Simulation summary

With r²SCAN+rVV10, we obtain for the 237Np Mössbauer resonance in orthorhombic Li1 Np1 Se4 Zr1 (space group #74) a Np Mössbauer isomer shift with respect to NpAl2 of 19 mm/s.